Formula & Space group & Functional & Remark & Result \\
\hline
BaLaAuSe3 & P21/m & r²SCAN+rVV10 & - & gap slope with pressure -22.4 meV/GPa; computed gap slope with log volume 1.00 eV; computed least direct gap slope with log volume 0.84 eV; hydrostatic bulk modulus 44.6 GPa \\
Ba3Al2As4 & C2/c & r²SCAN+rVV10 & - & gap slope with pressure -43.6 meV/GPa; computed gap slope with log volume 1.94 eV; computed least direct gap slope with log volume 1.94 eV; hydrostatic bulk modulus 44.3 GPa \\
Lu5Y11O24 & P1 & r2SCAN & - & gap slope with pressure 19.5 meV/GPa; computed gap slope with log volume -3.00 eV; computed least direct gap slope with log volume -3.02 eV; hydrostatic bulk modulus 154 GPa \\
MgZnS2 & P-4m2 & r2SCAN & - & gap slope with pressure 65.0 meV/GPa; computed gap slope with log volume -4.44 eV; computed least direct gap slope with log volume -4.44 eV; hydrostatic bulk modulus 68.4 GPa \\
kieserite-type CoSeO4·H2O & - & r²SCAN+U & - & gap slope with pressure -2.2 meV/GPa; computed gap slope with log volume 0.11 eV; computed least direct gap slope with log volume 0.11 eV; log moment slope with log volume 0.01; hydrostatic bulk modulus 50.5 GPa \\
KVO(PO4) & P212121 & r²SCAN+U & - & gap slope with pressure 9.7 meV/GPa; computed gap slope with log volume -0.38 eV; computed least direct gap slope with log volume -0.38 eV; log moment slope with log volume 0.07; hydrostatic bulk modulus 39.2 GPa \\
Dy3GaO6 & Cmc21 & r2SCAN & 4f levels left out & gap slope with pressure 22.0 meV/GPa; computed gap slope with log volume -3.44 eV; computed least direct gap slope with log volume -3.92 eV; hydrostatic bulk modulus 156 GPa \\
GaOF & Pmmn & r²SCAN+rVV10 & - & gap slope with pressure 26.4 meV/GPa; computed gap slope with log volume -1.48 eV; computed least direct gap slope with log volume -1.48 eV; hydrostatic bulk modulus 56.1 GPa \\